DFT results

GdNi2Al3 in P6/mmm, (10-10) surface by r²SCAN => specific surface energy 1.72 J/m2
Y-CsSnI₃(100) surface by r²SCAN+rVV10 => specific surface energy 0.21 J/m2
Sm₂Pd₅Cu₅(131) surface in Cmmm, orthorhombic by r²SCAN => specific surface energy 1.48 J/m2
ordered Hf₀.₅Ti₀.₅O₂(001) surface in P-1, triclinic by r²SCAN => specific surface energy 0.95 J/m2
ordered chalcopyrite ZnSnP₂(110) surface by r²SCAN+rVV10 => specific surface energy 0.96 J/m2
Ag₁₆Zn₈CrSn₇Te₈S₂₄(112) surface in Cm, monoclinic by r²SCAN+rVV10 (remark: may be polar) => specific surface energy 0.64 J/m2
HfVIr(011) surface in Imma, orthorhombic by r²SCAN => specific surface energy 2.83 J/m2
Nb2AlC MAX phase in P63/mmc, (20-21) surface by r²SCAN => specific surface energy 2.30 J/m2
PmTiSbO6 in P312, (2-1-12) surface by r²SCAN => specific surface energy 1.11 J/m2
Y₂Te₃(010) surface in Fddd, orthorhombic by r²SCAN => specific surface energy 0.39 J/m2
C₄P₂F₁₂(012) surface in P2₁/c, monoclinic by r²SCAN+rVV10 => specific surface energy 0.10 J/m2
CoIn₃(100) surface in P4₂/mnm, tetragonal, NM calculation by RPBE => specific surface energy 0.61 J/m2
pyrochlore Cd₂Ta₂O₇(211) surface by r²SCAN => specific surface energy 1.58 J/m2
MgNbFe₄(311) surface in F-43m, cubic by r²SCAN => specific surface energy 2.18 J/m2
chalcopyrite CuAlS₂(102) surface in I-42d, tetragonal by r²SCAN => specific surface energy 0.71 J/m2
Sn2Te3 in Pnma, (101) surface by r²SCAN+rVV10 (remark: perhaps lowered by a distortion) => specific surface energy 0.31 J/m2